First-principles data

Compound, Symmetry, Case, Theory, Result
anatase TiO2, I41/amd, +3% biaxial strain in the (001) plane, rigid-ion Morse (force field), "energy relative to the unstrained cell 18.59 meV/atom; mean in-plane stress, positive in tension 8.454 GPa"
cubic strontium disilicide, -, ε_biax = -4.5% in the (111) plane, optB88-vdW, "energy relative to the unstrained cell 43.14 meV/atom; mean in-plane stress, positive in tension -6.863 GPa"
IrPt2NiSi4, Pm, -1.5% biaxial strain in the (001) plane, PET-OMat-S (machine-learned potential), "energy relative to the unstrained cell 6.474 meV/atom; mean in-plane stress, positive in tension -4.932 GPa"
Nb4SSe7, P3m1, ε_biax = -3% in the (0001) plane, PBE+D3(BJ), "energy relative to the unstrained cell 24.62 meV/atom; mean in-plane stress, positive in tension -6.496 GPa"
Ir2GeSi, Pmn2_1, "-3% strain along the [100] axis, no transverse cell relaxation", PET-OMAD-S (machine-learned potential), "energy relative to the unstrained cell 7.981 meV/atom; uniaxial stress, positive in tension -5.802 GPa"
A15 AuZr3, -, ε_biax = -2% in the (110) plane, EAM (force field), "energy relative to the unstrained cell 4.669 meV/atom; mean in-plane stress, positive in tension -1.690 GPa"
GeSi2N4, Cc, "+2% biaxial strain in the (001) plane, other dimensions held", PET-OMAD-S (machine-learned potential), "energy relative to the unstrained cell 13.75 meV/atom; mean in-plane stress, positive in tension 10.41 GPa"
NiOs3Sb3As5, Pm, ε_biax = -1% in the (001) plane, GGA-PBE, "energy relative to the unstrained cell 3.290 meV/atom; mean in-plane stress, positive in tension -2.881 GPa"
LuScTa2O8, P2, -0.75% biaxial strain in the (001) plane, GGA-PBEsol, "energy relative to the unstrained cell 1.362 meV/atom; mean in-plane stress, positive in tension -2.182 GPa"
Al4PAs3, P-43m, -2% uniaxial strain along [001], PET-OMat-S (machine-learned potential), "energy relative to the unstrained cell 1.981 meV/atom; uniaxial stress, positive in tension -1.385 GPa"
AuSrAs, P6_3/mmc, ε_biax = -1.5% in the (10-10) plane, r²SCAN, "energy relative to the unstrained cell 4.212 meV/atom; mean in-plane stress, positive in tension -1.861 GPa"
Ge3Si, P-4m2, under uniaxial strain of +1% in the [001] direction, GFN1-xTB (tight binding), "energy relative to the unstrained cell 0.541 meV/atom; uniaxial stress, positive in tension 0.730 GPa"